First-principles data

At the r²SCAN+rVV10 level, Pb(001) on GeO2(101) (rutile structure) (remark: this method failed a lab check: a work of adhesion's change between two substrates) shows an angle of contact of 44 deg. At the r²SCAN+rVV10 level, TiN(001) on Hf-ended SrHfO3(101) (orthorhombic perovskite structure) (remark: this method failed a lab check: a work of adhesion's change between two substrates) shows an angle of contact of 53 deg. According to r²SCAN+rVV10, PtSi(111) (MnP type) with an Au(111) overlayer has an angle of contact of 47 deg. At the r²SCAN+rVV10 level, ZrO$_2$(001) (tetragonal zirconia structure) with a Sb(0001) overlayer (remark: this method failed a lab check: a work of adhesion's change between two substrates) shows an angle of contact of 45 deg. At the r²SCAN+rVV10 level, Al-terminated Ti$_2$AlC(0001) (211 MAX type) with a Ti(0001) overlayer (remark: this method failed its lab check) shows an angle of contact of 54 deg. According to r²SCAN+rVV10, TiN(001) on MoN(10−10) (δ-MoN structure) has an angle of contact of 39 deg. At the r²SCAN+rVV10 level, B-terminated MoB$_2$(0001) (rhombohedral MoB$_2$ type) with a Pt$_3$Sn(111) overlayer shows an angle of contact of 29 deg. According to r²SCAN+rVV10, SiO$_2$(0001) (quartz structure) with a Bi(0001) overlayer (remark: this method failed a lab check: a work of adhesion's change between two substrates) has an angle of contact of 99 deg. According to r²SCAN+rVV10, TiSi$_2$(001) (C49 structure) with an Au(001) overlayer has an angle of contact of 0 deg. At the r²SCAN+rVV10 level, Al-terminated Ti$_3$AlC$_2$(0001) (312 MAX type) with a Cr(110) overlayer shows an angle of contact of 74 deg. According to r²SCAN+rVV10, WSi$_2$(001) (molybdenum disilicide type) with a TiN(001) overlayer has an angle of contact of 73 deg. At the r²SCAN+rVV10 level, Au(111) on NiSi(111) (MnP structure) shows an angle of contact of 0 deg. At the r²SCAN+rVV10 level, B-terminated VB$_2$(0001) (aluminium diboride type) with a Pt$_3$Sn(111) overlayer (remark: the work of adhesion missed its lab check) shows an angle of contact of 0 deg. According to r²SCAN+rVV10, ThO$_2$(111) (fluorite type) with a Sb(0001) overlayer (remark: this method failed a lab check: a work of adhesion's change between two substrates) has an angle of contact of 92 deg. At the r²SCAN+rVV10 level, MoN(10−11) (δ-MoN type) with a Pt(111) overlayer (remark: this method failed its lab check) shows an angle of contact of 50 deg. According to r²SCAN+rVV10, Zn(0001) on YB6(111) (calcium hexaboride structure) has an angle of contact of 5 deg. At the r²SCAN+rVV10 level, PbF$_2$(110) (fluorite type) with a Sb(0001) overlayer (remark: this method failed a lab check: a work of adhesion's change between two substrates) shows an angle of contact of 89 deg. At the r²SCAN+rVV10 level, Mo$_5$Si$_3$(101) (W5Si3 type) with a Cu(111) overlayer shows an angle of contact of 25 deg. According to r²SCAN+rVV10, Ca-terminated CaZrO$_3$(010) (orthorhombic perovskite type) with a Zn(0001) overlayer (remark: this method failed a lab check: a work of adhesion's change between two substrates) has an angle of contact of 83 deg. According to r²SCAN+rVV10, B-terminated Mo$_2$B(001) (CuAl2 type) with an Ag(001) overlayer has an angle of contact of 36 deg. According to r²SCAN+rVV10, CdF$_2$(110) (fluorite type) with a Sb(0001) overlayer (remark: this method failed a lab check: a work of adhesion's change between two substrates) has an angle of contact of 54 deg. At the r²SCAN+rVV10 level, NbC(001) (rock salt type) with a Tl(0001) overlayer shows an angle of contact of 23 deg. According to r²SCAN+rVV10, TiN(001) on B-ended AlB2(0001) (aluminium diboride structure) (remark: this method failed its lab check) has an angle of contact of 60 deg. According to r²SCAN+rVV10, NiSi$_2$(110) (fluorite type) with a Pt$_3$Sn(111) overlayer (remark: this method failed its lab check) has an angle of contact of 0 deg. According to r²SCAN+rVV10, Bi(0001) on YOF(0001) (rhombohedral oxyfluoride structure) (remark: this method failed a lab check: a work of adhesion's change between two substrates) has an angle of contact of 85 deg. At the r²SCAN+rVV10 level, TaN(11−20) (ε-TaN structure) with an Al(111) overlayer (remark: this method failed its lab check) shows an angle of contact of 40 deg. According to r²SCAN+rVV10, Cr(110) on VB(101) (CrB structure) has an angle of contact of 72 deg. According to r²SCAN+rVV10, WC-terminated W$_2$C(110) (ζ-Fe2N type) with a Cr(110) overlayer has an angle of contact of 56 deg. At the r²SCAN+rVV10 level, HfO$_2$(001) (tetragonal zirconia structure) with a Sb(0001) overlayer (remark: this method failed a lab check: a work of adhesion's change between two substrates) shows an angle of contact of 45 deg. According to r²SCAN+rVV10, Au(001) on Si-ended CoSi(111) (FeSi structure) has an angle of contact of 21 deg.